## ordered Hg0.5Zn0.5S (P3m1, no. 156)
PET-OMat-S (machine-learned potential) results
remark: without LO-TO splitting
top zone-centre optical mode: 308 cm⁻¹

## As1 Ga1 In1 N1 (P3m1, no. 156)
PET-MAD-S 1.6 (machine-learned potential) results
remark: without LO-TO splitting
top zone-centre optical mode: 551 cm⁻¹

## Mo3 S3 Se7 W2 (Cm, no. 8)
PET-OMAD-S+D3(BJ) (machine-learned potential) results
remark: without LO-TO splitting
top zone-centre optical mode: 425 cm⁻¹

## ordered Ga0.8Al0.2As (Cm, no. 8)
MACE-MPA-0 (machine-learned potential) results
remark: without LO-TO splitting
top zone-centre optical mode: 332 cm⁻¹

## Al3 Co1 Ta1 Ti1 (Amm2, no. 38)
MACE-MPA-0 (machine-learned potential) results
remark: without LO-TO splitting
top zone-centre optical mode: 352 cm⁻¹

## Cd1 Pb1 Te2 (R3m, no. 160)
MACE-MPA-0+D3(BJ) (machine-learned potential) results
remark: doubtful: it relaxed to a cell whose proportions differ from the given one's by over 8%; without LO-TO splitting
top zone-centre optical mode: 160 cm⁻¹

## Co6 Pd1 (C2/m, no. 12)
MEAM (force field) results
remark: without LO-TO splitting
top zone-centre optical mode: 359 cm⁻¹

## Co1 Fe1 Mn1 Ni1 (Pmm2, no. 25)
PET-OMat-S (machine-learned potential) results
remark: without LO-TO splitting
top zone-centre optical mode: 280 cm⁻¹

## Ti2 W3 (C2/m, no. 12)
PET-OMAD-S (machine-learned potential) results
remark: without LO-TO splitting
top zone-centre optical mode: 263 cm⁻¹

## Mo1 Si2 Ti1 (Pmn21, no. 31)
SevenNet-l3i5 (machine-learned potential) results
remark: without LO-TO splitting
top zone-centre optical mode: 421 cm⁻¹

## Mg2SnSiN4 (I-4)
PET-OMAD-S (machine-learned potential) results
remark: without LO-TO splitting
top zone-centre optical mode: 755 cm⁻¹

## Ti1 W6 (C2/m, no. 12)
SevenNet-l3i5 (machine-learned potential) results
remark: without LO-TO splitting
top zone-centre optical mode: 220 cm⁻¹

## AlNbO4 (Pnc2)
MACE-MPA-0+D3(BJ) (machine-learned potential) results
remark: without LO-TO splitting
top zone-centre optical mode: 849 cm⁻¹

## YScCl6 (R3)
PBE+D3(BJ) results
remark: without LO-TO splitting
top zone-centre optical mode: 315 cm⁻¹

## ordered Ga0.2Al0.8P (Imm2, no. 44)
MACE-MPA-0+D3(BJ) (machine-learned potential) results
remark: without LO-TO splitting
top zone-centre optical mode: 455 cm⁻¹

## Hf1 Si2 Ta1 (R-3m, no. 166)
PBEsol results
remark: without LO-TO splitting
top zone-centre optical mode: 378 cm⁻¹